Simulation summary

Co<sub>3</sub>Cu<sub>2</sub>Al<sub>2</sub> (space group #160)
functional: N12
net magnetization: 0.57 μ_B/atom

Hf6Si2P (space group P-62m), (10-10) surface, 12.4 Å film
functional: SOGGA
workfunction: 3.90 eV

(100) Mg<sub>3</sub>SSe<sub>2</sub> surface (space group #71), film thickness 7.6 Å
functional: LDA
remark: doubtful: it includes the strain energy of another functional's geometry
surface energy σ: 0.90 J/m²

La2PdNiCu (space group P21/m), (010) surface, 6.2 Å film
functional: HSEsol
calculated band gap E<sub>g</sub>: 0.00 eV